Calculated properties

We ran ωB97X-D3(BJ) on the transition state of the gas-phase protolysis Rh(CH2CHCH2)3 + CH3C(O)OH → Rh(CH2CHCH2)2(CH3C(O)O) + CH3CHCH2 (singlet reaction channel) and found that its d(Rh–C) of the breaking bond is 2.36 Å, its MBO(Rh–C) for the breaking bond is 0.47, its d(H–O) of the breaking bond is 1.23 Å, its MBO(H–O) for the breaking bond is 0.45, its incipient Rh–O bond distance is 2.18 Å and its Mayer bond order between the bond-forming Rh and O atoms is 0.37.